With r2SCAN, we obtain for substitutional Si on the In site at the In core of a Lomer dislocation in indium(III) phosphide (InP) in F4̄3m (Burgers vector 1/2⟨110⟩, line along ⟨110⟩, glide plane (001), core structure: 5/7 ring, one defect per 16.7 Å of line) (remark: the crystal between the cell's cores is strongly sheared) a shortest interatomic distance from Si in the bulk crystal (charge state +1) of 2.31 Å and a Löwdin charge of Si in the bulk, charge state +1 of 0.48 e.
With HSE06, we obtain for defect complex of C_O and H near the interface of amorphous Al₂O₃ on amorphous In₃GaZn₂O₈ (within non-crystalline Al₂O₃, 0.3 Å from interface no. 1) (remark: one site in one model; this method missed its lab check) an isotropic C1̄3 HFC of the atom with the most spin, q = +4 of 49.6 MHz.
With PBEsol ΔSCF on r2SCAN+rVV10 geometries, we obtain for a surface Ni atom (bonded to 5 Si, and to C and Ni of the adsorbate; 0.3 Å above the adsorbate-free surface's top heavy atom) beside intact adsorbed Ni(CO)4 on pristine (010) facet of Pnma NiSi (smallest lattice constant b) (θ = 0.89 nm⁻²) (remark: its lab check passed, but had no case like this; the thin slab distorts; the surface is metastable, as it has a lower form; partly dissociated, with a bond stretched by over 18%; at best metastable, as a reacted form is lower) an EB(Ni 2p3/2) − EB(substrate Ni 2p3/2) of -0.30 eV.
Calculations on a Fe substitutional (FeC) in carbon (C) in Fd3̄m (most stable geometry for each charge state) with HSE06 (remark: it may have changed its form) yield a formation energy at +1% strain under [110] uniaxial stress relative to the unstrained crystal, charge state -1, energetically most favourable orientation, Fermi level at the valence band maximum of -392 meV.
Calculations on a C atom (in a molecule with no bond to the surface; bonded to 3 H and C; one of 2 alike) of intact adsorbed SiMe3(NEt2) on a-Al₂O₃ functionalized with OH at 7.2 groups/nm² (θ = 0.90 nm⁻²) with HSE06 ΔSCF on r2SCAN+rVV10 geometries (remark: not checked against measurements; one small patch, and a learned potential made the glass; the surface is metastable, as it has a lower form) yield a core-level C 1s binding-energy shift (relative to C bonded to 3 H and C in gaseous SiMe3(NEt2)) of -0.41 eV.
With B3LYP-D4/C-PCM, we obtain for the reaction of H₃PO₄ with Si(OH)₃–OSi(OH)₃ (model compound for SiO₂) that cleaves the Si–O linkage in aqueous solution (extra explicit waters: 2, etchant: 1 M, mechanism: associative) (remark: this method missed its lab check) a G(top) − G(bottom) at 25 °C for the two points that set the ωB97M-V barrier of 63.9 kJ mol⁻¹.
Calculations on an O atom (of a hydroxyl; neighbours Zn at 1.94 Å (which has 4 O), Zn at 2.04 Å (4 O), Zn at 2.14 Å (4 O); H at 0.971 Å; 0.97 Å from the defect) at an O vacancy holding two H (charge +2; as one H on metal and a hydroxyl; the missing O was bonded to 1 Ga and 3 Zn; nearest metals Ga at 1.7 Å, Zn at 2.1 Å, Zn at 2.3 Å, Zn at 2.9 Å and Ga at 3.4 Å) in amorphous oxide of Ga and Zn in the atomic ratio 1:2 with HSE06 on r2SCAN geometries (remark: such values missed their lab check; a learned potential made the glass) yield a NQCC C_Q for ¹⁷O of -6.12 MHz and an EFG asymmetry parameter η of 0.39.
Calculations on the etch step (*N)3Si(OH) + H2O(g) + H2O(g) → (*N)2Si(OH)2 + *NH + H2O(g) (H2O breaking the Si-N back bond, with a second H2O as the proton's relay) on β-Si3N4(10-10) with 4.5 NH2 and 4.5 NH per nm² (1.32 nm² cell) with r2SCAN+rVV10 (remark: charges from the smooth valence density) yield an atoms-in-molecules charge on the reacting nitrogen atom in the transition structure of -2.20 e and an atoms-in-molecules charge on the reacting silicon atom in the transition structure of 3.12 e.